crystal	functional	remark	result
orthorhombic scandium digermanide (010)/tetragonal barium calcium tungstate (110) contact	r2SCAN+rVV10 with HSE06 band edges	this method failed a lab check: a barrier's change between two metals on one substrate	electron barrier height 0.49 eV; hole barrier height 3.75 eV
tetragonal InGaP2(112) [zincblende (110)]/cubic SiGe(110) interface, fit 2	HSE06 hybrid DFT	not checked against measurements	hole barrier from InGaP2 into SiGe -0.65 eV; electron barrier from SiGe into InGaP2 0.13 eV
hexagonal boron nitride (0001)/cubic potassium sulfide (111)	r2SCAN+rVV10	-	work of separation W_sep 0.23 J/m2; shortest interfacial contact distance 3.08 Å; interfacial dipole 0.07 eV
Pm-3m ScPd3(100) on P21/c Co2Al9(001)	r2SCAN+rVV10	-	work of separation W_sep 5.12 J/m2; shortest interfacial contact distance 2.49 Å; interfacial contact potential 0.62 eV
interface between a-Hf0.9Si0.1O2 and indium phosphide	r2SCAN with hybrid band edges	a learned potential made the glass; this method failed its lab check	CBO (Hf0.9Si0.1O2 minus InP) 2.869 eV; VBO (barrier for holes from InP into Hf0.9Si0.1O2) 2.281 eV
ZrNi2Si2 deposited on zinc oxide (10-10)	r2SCAN meta-GGA	-	areal energy density of the interface 0.03 J/m2
In0.1875Al0.6875Ga0.125N/AlxGa1−xN (x = 0.3125) grown on GaN(0001)	HSE06 with spin–orbit coupling	this method failed a lab check: barrier for holes	hole barrier from In0.1875Al0.6875Ga0.125N into Al0.3125Ga0.6875N -0.103 eV
titanium(0001) contact to monolayer hafnium diselenide	r2SCAN+rVV10 with HSE06 band edges	this method failed a lab check: a barrier's change between two contacts, against spectra	electron barrier height 0.426 eV; hole barrier height 0.71 eV
Bi3Tc on a-Al2O3	r2SCAN meta-GGA	a learned potential made the glass; this method failed a lab check: effective work function on HfO₂	gate electrode EWF 4.273 eV
cubic lanthanum aluminate (110)/triclinic CaGe2O5(10-1) interface	r2SCAN+rVV10 with HSE06 band edges	-	hole barrier from LaAlO3 into CaGe2O5 0.87 eV; electron barrier from CaGe2O5 into LaAlO3 1.07 eV
1T-TaS2 contact to monolayer phosphorene	r2SCAN+rVV10 with HSE06 band edges	this method failed a lab check: a barrier's change between two contacts, against spectra	electron barrier height 1.174 eV; hole barrier height 0.343 eV
cubic vanadium nitride (100)/cubic Nb3Au(110)	r2SCAN+rVV10	-	work of separation W_sep 3.90 J/m2; shortest interfacial contact distance 2.00 Å; interfacial contact potential -0.42 eV